Computed values

| Formula | System | Theory | Remark | Result |
|---|---|---|---|---|
| HCl* dissociation into Cl* and H* on N-precovered, Si-terminated tetragonal MoSi2(112) (9.7 N/nm²) | 1.24 nm² cell | harmonic transition-state theory on optB88-vdW//rev-vdW-DF2 | the same calculation in rev-vdW-DF2 missed its lab check on clean surfaces' barriers; the surface itself rearranges; the layer rearranges into a lower form than its reference; the layer has a lower arrangement that the search missed; the barrier may be too high, as the path starts above the reactants' lowest state; may include a further rebuilding of the surface | log10 of the reverse rate constant in s⁻¹ at 300 °C, per site at unit coverages -10.0 |
| amorphous InGaZnO4 (cooled at 270 K/ps) | Zn atom (bonded to 3 O; to 4 O without the defect; 1.75 Å from the defect) at an O vacancy (charge 0; the missing O was bonded to 1 In, 1 Ga and 2 Zn; nearest metals In at 1.6 Å, Zn at 1.8 Å, Ga at 2.3 Å, Zn at 2.8 Å and Ga at 3.4 Å) | r²SCAN | not checked against measurements; a learned potential made the glass; with the core hole its sign may differ | initial-state ΔBE(Zn 1s) vs. the Zn mean in the defect-free film 0.72 eV; initial-state contribution to the Zn 1s binding energy shift, referenced to the same atom with no defect present 0.35 eV |